* C14H10N4O4 in P-1: r2SCAN+D3(BJ) m_e* 3.94 m₀